Relaxed structures from a DFT study of interstitial Co at the perfect screw dislocation in Si (Fd-3m)

They can include metastable forms and reference structures, such as a clean host or a free molecule. Learned potentials proposed many of the starting structures, and made any amorphous part.

The defect in the dipole's cell (CoSi576, charge +3), relaxed in r2SCAN:
577
Lattice="20.3435 -18.8596 1.9249 19.8426 18.8596 -1.9245 0 0 15.3992" pbc="T T T"
Si 28.894 9.82 -0.971
Si 13.282 8.961 -0.687
Si 26.66 9.08 -0.744
Si 13.274 6.605 -0.62
Si 15.5 9.769 -0.553
Si 24.411 13.011 -0.588
Si 17.762 5.876 -0.461
Si 24.446 5.926 -0.535
Si 19.98 6.681 -0.453
Si 19.973 9.04 -0.5
Si 22.194 9.842 -0.545
Si 15.501 12.128 -0.522
Si 22.189 12.204 -0.494
Si 17.719 12.931 -0.452
Si 17.79 3.52 -0.314
Si 17.7 15.288 -0.319
Si 19.91 16.104 -0.302
Si 19.851 18.457 -0.051
Si 26.692 -0.33 0.039
Si 15.731 0.362 -0.019
Si 22.313 0.421 -0.043
Si 39.06 0.385 0.001
Si 13.566 -0.451 0.053
Si 5.595 0.442 0.075
Si 24.662 -3.483 0.42
Si 13.5 -2.811 0.365
Si 5.485 2.786 0.358
Si 34.526 3.472 0.367
Si 32.303 2.654 0.457
Si 11.314 -3.699 0.643
Si 26.887 -2.669 0.598
Si 7.715 3.509 0.612
Si 11.306 -6.018 0.714
Si 7.708 5.883 0.71
Si 30.035 6.67 0.817
Si 29.142 -9.035 0.932
Si 29.141 -6.669 0.858
Si 30.023 9.032 0.905
Si 9.053 -6.681 1.033
Si 9.924 9.012 0.98
Si 27.82 3.67 1.093
Si 27.781 5.996 1.144
Si 9.922 6.649 1.058
Si 31.356 -5.902 1.191
Si 12.159 9.756 1.196
Si 25.544 9.852 1.224
Si 31.347 -3.523 1.288
Si 14.407 5.84 1.347
Si 25.543 12.217 1.289
Si 6.762 -2.662 1.37
Si 12.2 2.676 1.353
Si 16.628 6.641 1.44
Si 23.325 6.702 1.399
Si 16.624 9 1.386
Si 23.319 9.063 1.363
Si 18.844 9.803 1.425
Si 14.377 12.91 1.391
Si 4.544 -3.484 1.49
Si 33.578 -2.803 1.528
Co 27.589 1.41 1.515
Si 25.594 2.783 1.525
Si 14.421 3.482 1.498
Si 21.104 5.904 1.477
Si 18.837 12.161 1.467
Si 21.054 12.966 1.452
Si 10.281 -0.549 1.605
Si 18.919 2.736 1.641
Si 21.133 3.546 1.616
Si 21.029 15.322 1.595
Si 33.465 -0.459 1.799
Si 23.379 -0.38 1.938
Si 2.196 0.417 1.898
Si 12.399 0.353 1.888
Si 18.987 0.384 1.917
Si 35.692 0.358 1.9
Si 16.78 -0.431 1.962
Si 6.675 -0.338 2.022
Si 25.579 0.379 2.009
Si 19.158 -16.121 2.175
Si 21.368 -15.306 2.197
Si 21.286 -3.535 2.226
Si 16.83 -2.785 2.196
Si 35.65 2.702 2.249
Si 21.348 -12.949 2.335
Si 19.091 -6.696 2.347
Si 14.616 -3.587 2.295
Si 23.504 -2.731 2.288
Si 4.36 3.575 2.284
Si 16.883 -12.22 2.368
Si 23.566 -12.147 2.413
Si 16.876 -9.858 2.425
Si 19.099 -9.056 2.388
Si 14.63 -5.943 2.424
Si 21.311 -5.893 2.365
Si 14.659 -13.023 2.45
Si 23.566 -9.789 2.45
Si 25.789 -6.628 2.533
Si 10.151 -2.772 2.511
Si 31.138 3.454 2.5
Si 12.417 -9.09 2.614
Si 25.786 -8.985 2.591
Si 12.414 -6.74 2.627
Si 28.033 -3.496 2.642
Si 28.025 -5.867 2.729
Si 8.811 2.868 2.658
Si 31.14 5.827 2.674
Si 8.707 0.563 2.932
Si 28.894 9.826 2.885
Si 7.933 -5.865 3.025
Si 28.876 2.833 3.047
Si 11.056 5.846 3.048
Si 32.507 -6.752 3.11
Si 7.942 -3.496 3.148
Si 26.665 6.7 3.133
Si 26.666 9.065 3.12
Si 30.241 -2.78 3.242
Si 11.057 3.48 3.189
Si 13.28 6.629 3.234
Si 13.277 8.991 3.166
Si 24.406 13.001 3.25
Si 28.637 0.511 3.253
Si 24.444 5.919 3.316
Si 19.969 9.033 3.346
Si 15.501 9.776 3.296
Si 22.19 9.836 3.3
Si 15.497 12.134 3.325
Si 34.708 -3.593 3.445
Si 17.754 5.868 3.385
Si 19.974 6.674 3.392
Si 22.186 12.196 3.351
Si 17.714 12.937 3.398
Si 36.921 -2.788 3.543
Si 3.394 -2.717 3.47
Si 15.563 2.696 3.477
Si 17.779 3.509 3.528
Si 24.476 3.556 3.459
Si 17.694 15.295 3.531
Si 22.254 2.763 3.558
Si 19.904 16.107 3.551
Si 3.243 -0.376 3.813
Si 36.872 -0.433 3.774
Si 15.602 0.354 3.838
Si 22.3 0.415 3.848
Si 32.492 0.362 3.847
Si 39.078 0.383 3.824
Si 19.835 18.458 3.819
Si 13.376 -0.459 3.934
Si 20.106 -0.406 3.863
Si 5.406 0.438 3.892
Si 26.666 -0.466 3.989
Si 22.494 -16.092 4.098
Si 18.026 -15.348 4.128
Si 17.949 -3.57 4.135
Si 20.162 -2.759 4.121
Si 13.486 -2.804 4.213
Si 30.409 -0.584 4.228
Si 5.473 2.796 4.209
Si 34.507 3.486 4.228
Si 18.005 -12.99 4.274
Si 24.687 -12.931 4.34
Si 20.224 -12.185 4.268
Si 20.216 -9.827 4.315
Si 15.751 -6.729 4.336
Si 22.427 -6.673 4.315
Si 17.971 -5.928 4.267
Si 24.618 -3.528 4.284
Si 13.533 -12.255 4.421
Si 15.753 -9.089 4.365
Si 22.437 -9.029 4.363
Si 24.647 -5.881 4.422
Si 32.279 2.681 4.359
Si 26.909 -12.151 4.515
Si 13.532 -9.897 4.494
Si 26.91 -9.797 4.531
Si 11.253 -3.526 4.457
Si 26.844 -2.775 4.473
Si 7.657 3.684 4.499
Si 11.264 -5.901 4.55
Si 7.668 6.003 4.576
Si 29.147 -6.694 4.714
Si 30.016 6.641 4.669
Si 30.016 9.008 4.749
Si 29.139 -9.051 4.78
Si 9.93 9.019 4.833
Si 9.048 -6.668 4.891
Si 9.92 6.662 4.905
Si 31.4 -6.032 5.025
Si 27.796 5.882 5.018
Si 31.415 -3.713 5.107
Si 27.781 3.505 5.099
Si 12.159 9.766 5.072
Si 25.532 9.867 5.064
Si 25.53 12.224 5.136
Si 6.77 -2.694 5.189
Si 12.21 2.647 5.23
Si 14.405 5.828 5.194
Si 23.315 6.702 5.245
Si 16.624 8.997 5.233
Si 23.314 9.063 5.208
Si 14.383 12.907 5.25
Si 4.549 -3.501 5.327
Si 21.096 5.905 5.324
Si 16.627 6.636 5.289
Si 18.845 9.803 5.272
Si 18.841 12.163 5.312
Si 21.06 12.971 5.298
Si 33.597 -2.813 5.377
Si 25.563 2.766 5.402
Si 14.429 3.465 5.351
Si 21.039 15.329 5.44
Si 8.687 0.532 5.452
Si 18.908 2.735 5.484
Si 21.121 3.548 5.462
Si 33.662 -0.453 5.681
Si 6.568 -0.371 5.727
Si 18.971 0.382 5.74
Si 16.779 -0.435 5.762
Si 23.389 -0.391 5.819
Si 2.196 0.416 5.794
Si 25.576 0.434 5.813
Si 35.828 0.358 5.757
Si 12.295 0.323 5.881
Si 19.162 -16.126 6.017
Si 21.373 -15.316 6.042
Si 16.821 -2.787 6.036
Si 14.61 -3.595 6.139
Si 21.277 -3.54 6.083
Si 23.489 -2.734 6.149
Si 35.668 2.699 6.088
Si 4.357 3.573 6.139
Si 21.351 -12.959 6.183
Si 16.88 -12.216 6.22
Si 19.095 -9.056 6.24
Si 19.086 -6.698 6.202
Si 21.305 -5.896 6.219
Si 14.658 -13.018 6.314
Si 23.57 -12.16 6.264
Si 16.874 -9.857 6.277
Si 23.562 -9.804 6.3
Si 14.627 -5.952 6.264
Si 12.405 -9.095 6.437
Si 25.789 -9.028 6.439
Si 12.403 -6.735 6.428
Si 25.782 -6.67 6.382
Si 8.819 2.753 6.366
Si 31.119 3.477 6.406
Si 28.017 -3.557 6.48
Si 10.16 -2.882 6.502
Si 31.135 5.847 6.536
Si 28.014 -5.911 6.586
Si 30.38 -0.62 6.722
Si 28.889 9.816 6.727
Si 10.261 -0.577 6.782
Si 7.915 -5.862 6.881
Si 11.039 5.841 6.893
Si 26.646 6.729 6.939
Si 26.653 9.079 6.947
Si 32.508 -6.741 7.008
Si 7.912 -3.496 7.025
Si 30.264 -2.925 6.962
Si 28.913 2.742 7.03
Si 11.027 3.474 7.012
Si 13.284 8.958 7.013
Si 13.276 6.603 7.079
Si 15.502 9.766 7.147
Si 22.193 9.843 7.149
Si 24.408 13.014 7.104
Si 17.76 5.875 7.236
Si 24.433 5.931 7.163
Si 19.977 6.681 7.243
Si 19.971 9.04 7.197
Si 15.504 12.125 7.177
Si 22.188 12.204 7.202
Si 17.721 12.929 7.248
Si 34.714 -3.598 7.299
Si 3.411 -2.716 7.31
Si 15.578 2.704 7.335
Si 24.437 3.576 7.309
Si 36.922 -2.788 7.402
Si 22.227 2.765 7.409
Si 17.788 3.519 7.382
Si 17.702 15.286 7.38
Si 19.911 16.103 7.397
Si 32.412 0.315 7.567
Si 19.853 18.457 7.647
Si 13.566 -0.452 7.75
Si 3.37 -0.373 7.671
Si 20.051 -0.406 7.712
Si 36.884 -0.436 7.668
Si 15.731 0.362 7.678
Si 22.244 0.413 7.683
Si 39.068 0.385 7.695
Si 26.656 -0.387 7.779
Si 5.594 0.442 7.774
Si 22.49 -16.09 7.956
Si 18.036 -15.34 7.971
Si 17.935 -3.566 7.984
Si 20.144 -2.758 7.971
Si 28.78 0.527 7.985
Si 18.012 -12.985 8.12
Si 20.23 -12.181 8.114
Si 17.96 -5.925 8.117
Si 24.638 -3.515 8.125
Si 13.499 -2.812 8.064
Si 5.485 2.786 8.058
Si 34.528 3.47 8.07
Si 24.689 -12.931 8.2
Si 20.221 -9.824 8.163
Si 15.749 -9.084 8.216
Si 22.442 -9.024 8.21
Si 15.741 -6.725 8.188
Si 22.434 -6.667 8.164
Si 32.31 2.646 8.181
Si 13.524 -12.233 8.276
Si 13.521 -9.867 8.343
Si 24.657 -5.872 8.265
Si 11.313 -3.701 8.341
Si 26.859 -2.713 8.286
Si 7.716 3.508 8.313
Si 26.904 -12.135 8.415
Si 26.908 -9.786 8.411
Si 11.304 -6.021 8.413
Si 7.708 5.881 8.412
Si 30.017 6.676 8.522
Si 29.146 -9.053 8.638
Si 29.151 -6.695 8.569
Si 30.021 9.035 8.604
Si 9.051 -6.684 8.731
Si 9.926 9.007 8.688
Si 27.765 6.009 8.842
Si 9.923 6.645 8.762
Si 31.37 -5.932 8.895
Si 27.748 3.687 8.889
Si 12.163 9.747 8.901
Si 25.538 9.867 8.912
Si 31.372 -3.565 8.987
Si 14.408 5.841 9.049
Si 25.54 12.228 8.981
Si 6.761 -2.662 9.068
Si 12.202 2.676 9.055
Si 16.629 6.641 9.14
Si 23.315 6.715 9.095
Si 16.625 8.999 9.087
Si 23.315 9.073 9.06
Si 18.845 9.803 9.124
Si 14.382 12.904 9.093
Si 4.542 -3.482 9.186
Si 33.594 -2.814 9.227
Si 25.569 2.795 9.227
Si 14.423 3.482 9.199
Si 21.097 5.909 9.177
Si 18.838 12.161 9.167
Si 21.055 12.965 9.151
Si 10.283 -0.548 9.303
Si 18.908 2.737 9.343
Si 21.117 3.552 9.318
Si 21.029 15.322 9.296
Si 33.513 -0.466 9.494
Si 23.335 -0.382 9.643
Si 2.197 0.417 9.598
Si 12.402 0.353 9.588
Si 18.967 0.386 9.628
Si 25.499 0.44 9.6
Si 35.726 0.357 9.595
Si 16.766 -0.43 9.668
Si 6.674 -0.338 9.722
Si 19.162 -16.121 9.867
Si 21.37 -15.305 9.893
Si 21.276 -3.539 9.925
Si 16.826 -2.785 9.898
Si 35.676 2.704 9.938
Si 21.35 -12.949 10.033
Si 19.087 -6.698 10.048
Si 14.614 -3.587 9.995
Si 23.485 -2.725 9.982
Si 4.36 3.576 9.983
Si 16.883 -12.22 10.068
Si 23.567 -12.147 10.113
Si 16.875 -9.86 10.124
Si 23.566 -9.789 10.15
Si 19.096 -9.057 10.088
Si 14.629 -5.943 10.124
Si 21.305 -5.895 10.064
Si 14.661 -13.025 10.152
Si 25.792 -6.631 10.232
Si 10.152 -2.771 10.209
Si 31.167 3.495 10.213
Si 12.414 -9.088 10.314
Si 25.786 -8.986 10.292
Si 12.413 -6.739 10.326
Si 28.043 -3.5 10.316
Si 28.028 -5.869 10.426
Si 8.811 2.867 10.359
Si 31.16 5.859 10.369
Si 28.808 0.567 10.505
Si 8.707 0.561 10.631
Si 28.894 9.84 10.581
Si 7.933 -5.862 10.721
Si 28.918 2.881 10.717
Si 32.514 -6.764 10.818
Si 7.943 -3.494 10.846
Si 11.057 5.844 10.751
Si 26.648 6.757 10.806
Si 26.656 9.104 10.812
Si 30.263 -2.794 10.915
Si 11.058 3.479 10.891
Si 13.281 6.627 10.937
Si 13.278 8.989 10.872
Si 24.438 5.946 11.013
Si 19.969 9.035 11.048
Si 15.503 9.775 10.999
Si 22.19 9.838 11.002
Si 15.498 12.133 11.03
Si 24.407 13 10.951
Si 34.716 -3.599 11.147
Si 24.448 3.591 11.14
Si 17.755 5.869 11.088
Si 19.973 6.677 11.095
Si 22.186 12.197 11.053
Si 17.716 12.936 11.101
Si 36.926 -2.79 11.245
Si 3.393 -2.718 11.169
Si 15.563 2.698 11.181
Si 17.779 3.511 11.234
Si 17.694 15.294 11.236
Si 22.242 2.774 11.259
Si 19.904 16.106 11.253
Si 3.241 -0.377 11.514
Si 36.884 -0.435 11.477
Si 26.785 -0.331 11.46
Si 15.6 0.356 11.546
Si 22.285 0.424 11.546
Si 32.541 0.363 11.521
Si 39.086 0.384 11.527
Si 19.834 18.457 11.525
Si 13.375 -0.456 11.638
Si 20.098 -0.399 11.572
Si 5.405 0.438 11.592
Si 22.494 -16.091 11.797
Si 18.043 -15.343 11.823
Si 17.952 -3.565 11.836
Si 20.163 -2.752 11.822
Si 30.431 -0.561 11.755
Si 13.487 -2.801 11.914
Si 5.471 2.796 11.909
Si 34.554 3.498 11.917
Si 18.014 -12.984 11.971
Si 24.687 -12.929 12.04
Si 20.232 -12.177 11.967
Si 20.225 -9.817 12.014
Si 15.756 -6.721 12.035
Si 22.442 -6.653 12.011
Si 17.974 -5.922 11.967
Si 24.643 -3.484 11.962
Si 32.345 2.691 12.023
Si 13.547 -12.235 12.12
Si 15.76 -9.079 12.064
Si 22.446 -9.014 12.061
Si 24.664 -5.848 12.113
Si 26.861 -2.659 12.093
Si 26.909 -12.149 12.216
Si 13.542 -9.881 12.193
Si 26.91 -9.794 12.232
Si 11.265 -5.895 12.249
Si 11.254 -3.521 12.157
Si 7.655 3.685 12.198
Si 7.668 6.003 12.276
Si 29.146 -6.683 12.415
Si 30.031 6.675 12.355
Si 30.024 9.033 12.445
Si 29.138 -9.043 12.482
Si 9.928 9.024 12.533
Si 9.049 -6.659 12.589
Si 9.919 6.665 12.604
Si 31.401 -6.029 12.725
Si 27.78 3.616 12.687
Si 27.795 5.96 12.673
Si 31.411 -3.711 12.797
Si 12.157 9.772 12.775
Si 25.532 9.873 12.772
Si 25.53 12.228 12.842
Si 6.771 -2.694 12.889
Si 12.21 2.646 12.932
Si 14.406 5.828 12.897
Si 23.318 6.709 12.949
Si 16.625 8.998 12.936
Si 23.314 9.068 12.915
Si 4.55 -3.501 13.028
Si 21.099 5.91 13.028
Si 16.627 6.637 12.992
Si 18.846 9.803 12.974
Si 18.842 12.163 13.015
Si 14.379 12.91 12.951
Si 21.061 12.97 13.001
Si 33.595 -2.817 13.074
Si 25.591 2.81 13.054
Si 14.429 3.465 13.054
Si 21.04 15.329 13.142
Si 8.687 0.532 13.152
Si 18.913 2.738 13.191
Si 21.125 3.554 13.167
Si 33.672 -0.455 13.371
Si 6.568 -0.371 13.427
Si 25.682 0.473 13.389
Si 16.784 -0.431 13.47
Si 23.465 -0.363 13.47
Si 2.195 0.415 13.498
Si 18.977 0.386 13.451
Si 35.836 0.361 13.458
Si 12.294 0.323 13.584
Si 19.168 -16.124 13.717
Si 21.378 -15.313 13.743
Si 16.826 -2.782 13.738
Si 14.614 -3.588 13.84
Si 21.299 -3.521 13.778
Si 23.517 -2.706 13.835
Si 35.681 2.703 13.789
Si 4.357 3.575 13.84
Si 21.355 -12.955 13.883
Si 16.894 -12.204 13.918
Si 19.106 -9.045 13.939
Si 19.099 -6.686 13.9
Si 21.319 -5.88 13.916
Si 14.675 -13.005 14.007
Si 23.573 -12.153 13.963
Si 16.885 -9.845 13.976
Si 23.567 -9.794 13.999
Si 14.633 -5.943 13.964
Si 31.21 3.529 14.036
Si 12.413 -9.078 14.134
Si 25.793 -9.013 14.136
Si 12.409 -6.722 14.127
Si 25.788 -6.649 14.074
Si 28 -3.487 14.14
Si 8.818 2.753 14.065
Si 10.161 -2.881 14.202
Si 30.418 -0.608 14.241
Si 31.165 5.885 14.216
Si 28.007 -5.86 14.271
Si 10.26 -0.576 14.484
Si 28.983 2.889 14.524
Si 7.916 -5.859 14.582
Si 30.249 -2.891 14.636
Si 11.039 5.841 14.591
Si 26.656 6.728 14.633
Si 32.501 -6.732 14.711
Si 7.912 -3.494 14.726
Si 11.025 3.475 14.711
Si 34.705 -3.593 15.001
Si 3.412 -2.718 15.012
Si 15.58 2.704 15.037
Si 24.477 3.565 14.988
Si 36.916 -2.786 15.105
Si 22.256 2.771 15.106
Si 32.399 0.331 15.242
Si 28.787 0.677 15.205
Si 3.372 -0.375 15.373
Si 20.1 -0.398 15.405
Si 36.872 -0.435 15.377
Si 22.489 -16.09 15.659
Si 18.046 -15.337 15.674
Si 17.949 -3.557 15.683
Si 20.163 -2.751 15.667
Si 18.017 -12.981 15.821
Si 20.235 -12.175 15.814
Si 17.971 -5.915 15.816
Si 24.689 -12.929 15.899
Si 20.228 -9.816 15.863
Si 15.762 -9.071 15.914
Si 22.449 -9.013 15.909
Si 15.751 -6.713 15.886
Si 22.446 -6.651 15.862
Si 13.549 -12.206 15.968
Si 13.535 -9.847 16.039
Si 24.671 -5.85 15.962
Si 26.904 -12.13 16.113
Si 26.908 -9.779 16.107
